Simulation summary

rev-vdW-DF2 predicts that the reaction Al(CH3CH(CH2)CH3)2(CH2CHCH2)* → Al(CH3CH(CH2)CH3)2* + CH2CHCH2* on Al/Rh-terminated RhAl(110) (remark: this method missed its lab check; the barrier may be far too high, as the path may not begin at the reactant's lowest pose; the path may not begin at the reactant's pose; no saddle was found on the path) has a barrier along the proposed path, relative to the gas-phase reactant of -2.29 eV.
optB88-vdW//rev-vdW-DF2 gives Si3H8* → SiH3SiH2SiH2* + H* on the Si-terminated Mo5Si3(110) surface (remark: the same calculation in rev-vdW-DF2 missed its lab check; it probably has a faster way to split; no saddle, as the path falls straight to the products; a reactant or product has no intact minimum; further bonds break past the saddle) a barrier along the proposed path, relative to the gas-phase reactant of -1.75 eV.
optB88-vdW//rev-vdW-DF2 predicts that SiCl2I2* → SiClI2* + Cl* on Si-terminated TiSi(210) (b < c < a) (remark: the same calculation in rev-vdW-DF2 missed its lab check; it probably has a faster way to split; no saddle was found on the path) has a barrier along the proposed path, relative to the gas-phase reactant of -1.98 eV.
rev-vdW-DF2 predicts that the reaction Ru(tmm)(CO)3* → Ru(tmm)(CO)2* + CO* on Ru(0001) precovered with 7.5 H per nm² (1.59 nm² cell, tmm: trimethylenemethane) (remark: this method missed its lab check on clean surfaces' barriers; no saddle, as the path falls straight to the products) has a barrier along the proposed path, relative to the gas-phase reactant of -3.06 eV.
r²SCAN+rVV10//rev-vdW-DF2 predicts that C2H2* → 2 CH* on C-precovered Rh(111) (4.0 C/nm²) (cell cross-section 1.01 nm^2) (remark: the same calculation in rev-vdW-DF2 missed its lab check on clean surfaces' barriers; the barrier may be far too high, as the top wasn't joined to the reactant; any barrier to entering the layer is left out; no saddle, as the path falls straight to the products; the slab's lower magnetic state isn't used) has a barrier along the proposed path, relative to the gas-phase reactant of -2.06 eV.
r²SCAN+rVV10//rev-vdW-DF2 gives MoF6* → MoF5* + F* on Mo(321) (remark: the same calculation in rev-vdW-DF2 missed its lab check; it probably has a faster way to split; no saddle, as the path falls straight to the products; a reactant or product has no intact minimum; further bonds break past the saddle) a barrier along the proposed path, relative to the gas-phase reactant of -4.10 eV.
rev-vdW-DF2 predicts that the reaction WO2Br2* → WOBr2* + O* on W(110) (remark: this method missed its lab check; the barrier may be far too high, as the path may not begin at the reactant's lowest pose; no saddle, as the path falls straight to the products; further bonds break past the saddle) has a barrier along the proposed path, relative to the gas-phase reactant of -4.25 eV.
rev-vdW-DF2 predicts that O2* -> 2 O* on Si-terminated CoSi2(111) (remark: this method missed its lab check; it probably has a faster way to split; no saddle, as the path falls straight to the products; a reactant or product has no intact minimum) has a barrier along the proposed path, relative to the gas-phase reactant of -2.12 eV.